Computed values

With DFT (r2SCAN), we obtain for V2Pd2C (R-3m, No. 166) a log-log slope of magnetic moment versus volume of 16.4 and a bulk modulus (K) of 202 GPa. Calculations on Sc2Mn3Al (C2, No. 5) with DFT (r2SCAN) yield a log-log slope of magnetic moment versus volume of 0.83 and a bulk modulus (K) of 71.1 GPa. With DFT (r2SCAN), we obtain for Cu6ZnO8 (Fm-3m) a log-log slope of magnetic moment versus volume of 0.63 and a bulk modulus (K) of 152 GPa. Calculations on CuRh5S8 (F-43m) with DFT (r2SCAN) yield a log-log slope of magnetic moment versus volume of 4.55 and a bulk modulus (K) of 121 GPa. Calculations on KEuP4O12 (P2_1/c, No. 14) with DFT (r2SCAN) yield a log-log slope of magnetic moment versus volume of 0.09 and a bulk modulus (K) of 55.0 GPa. With DFT (r2SCAN), we obtain for Y5Cu (C2/m, No. 12) a log-log slope of magnetic moment versus volume of 1.01 and a bulk modulus (K) of 44.7 GPa. Calculations on V2NiGe (P2_1/m, No. 11) with DFT (r2SCAN) yield a log-log slope of magnetic moment versus volume of 6.50 and a bulk modulus (K) of 163 GPa. With DFT (r2SCAN), we obtain for Sc3CrC3 (Cmcm, No. 63) a log-log slope of magnetic moment versus volume of 0.72 and a bulk modulus (K) of 149 GPa. Calculations on ScHfCu2 (P4/mmm) with DFT (r2SCAN) yield a log-log slope of magnetic moment versus volume of -1.29 and a bulk modulus (K) of 110 GPa. With DFT (r2SCAN), we obtain for Co3Ga2Al2 (R-3m, No. 166) a log-log slope of magnetic moment versus volume of 4.39 and a bulk modulus (K) of 133 GPa. With DFT (r2SCAN), we obtain for TiFeGa (P-62m, No. 189) a log-log slope of magnetic moment versus volume of 1.50 and a bulk modulus (K) of 125 GPa. With DFT (r2SCAN), we obtain for SrAl(PO4)2 (P-3m1, No. 164) a log-log slope of magnetic moment versus volume of 0.32 and a bulk modulus (K) of 84.4 GPa.